First-principles data

crystal & symmetry & method & electronic permittivity in HSE06 \\
\hline
GdSb17As6TeS35 & P1 & HSE06, on the structure from r2SCAN+rVV10 & 9.66 \\